Calculated properties

Sn2CdHgSe4 [P2/m] by BLYP (remark: doubtful: it includes the strain energy of another functional's geometry) -> formation energy -0.3 eV/atom
AuInSSe [P4mm] by LDA (remark: doubtful: it includes the strain energy of another functional's geometry) -> formation energy -0.2 eV/atom
C<sub>8</sub>H<sub>14</sub>O<sub>6</sub>Te<sub>2</sub> [P-1] by r2SCAN+D3(BJ) -> formation energy -0.5 eV/atom
GaCd<sub>3</sub>Sr<sub>4</sub> [Pmm2] by r2SCAN+SOC -> formation energy -0.3 eV/atom
TiHf<sub>7</sub>C<sub>2</sub>N<sub>2</sub> [Pmm2] by LDA (remark: doubtful: it includes the strain energy of another functional's geometry) -> formation energy -1.1 eV/atom
Zr<sub>4</sub>Mg<sub>5</sub> [I4/mmm] by PBEsol -> formation energy 0.0 eV/atom
GePb<sub>8</sub>C<sub>3</sub> [P3m1] by LDA (remark: doubtful: it includes the strain energy of another functional's geometry) -> formation energy 0.9 eV/atom
ZnPtVLi [F-43m] by PBEsol -> formation energy -0.4 eV/atom
Ni<sub>3</sub>Fe<sub>7</sub> [C2/m] by GAM (remark: doubtful: it includes the strain energy of another functional's geometry) -> formation energy 0.1 eV/atom
Zr3Ti3Ta2N2 [Fmmm] by PET-OMAD-S (machine-learned potential) -> formation energy -0.8 eV/atom
Cr<sub>2</sub>N [Pbcn] by LDA (remark: doubtful: it includes the strain energy of another functional's geometry) -> formation energy -0.7 eV/atom; vs experiment: Cr2N (hexagonal, P-31m): formation enthalpy = -25.2 kcal/mol
Sn<sub>2</sub>Pd<sub>7</sub>InAu<sub>2</sub> [Cm] by HSE06 (remark: doubtful: it includes the strain energy of another functional's geometry) -> formation energy -0.5 eV/atom
In<sub>2</sub>Te [Cm] by r2SCAN (remark: doubtful: it includes the strain energy of another functional's geometry) -> formation energy -0.2 eV/atom; vs experiment: In2Te (orthorhombic, Pnnm): formation enthalpy = -79.9 kJ/mol, or -0.276 eV/atom (298 K)
Al4NbGa3 [I4/mmm] by PET-OMat-S (machine-learned potential) -> formation energy 0.0 eV/atom
Zr<sub>2</sub>MgN [C2/m] by RPA@r2SCAN -> formation energy -0.9 eV/atom
Na4SnP2 [R-3m] by HSE06 (remark: doubtful: it includes the strain energy of another functional's geometry) -> formation energy -0.2 eV/atom
SnMoS4 [Pmma] by rev-vdW-DF2 -> formation energy -0.5 eV/atom
TaCoNiAl5 [Pmm2] by MACE-MPA-0 (machine-learned potential) -> formation energy -0.3 eV/atom
V11Mn [Immm] by PET-OMat-S (machine-learned potential) -> formation energy -0.1 eV/atom
Ag<sub>2</sub>V<sub>3</sub>TiTa<sub>6</sub> [I4mm] by MACE-MPA-0 (machine-learned potential) (remark: doubtful: it relaxed to a cell whose proportions differ from the given one's by over 8%) -> formation energy 0.2 eV/atom
InAl<sub>3</sub>Cu<sub>2</sub>Ag [Amm2] by LDA (remark: doubtful: it includes the strain energy of another functional's geometry) -> formation energy 0.0 eV/atom
SnPtSe<sub>3</sub> [P1], ordered P1 structure by optPBE-vdW (remark: doubtful: it includes the strain energy of another functional's geometry) -> formation energy -0.2 eV/atom
Sn<sub>2</sub>VO<sub>6</sub> [P4<sub>2</sub>/mnm] by LAK (remark: not the ground state; doubtful: it includes the strain energy of another functional's geometry) -> formation energy -2.3 eV/atom
AlGa<sub>6</sub>Mg [P4/mmm] by PET-OMat-S (machine-learned potential) -> formation energy 0.0 eV/atom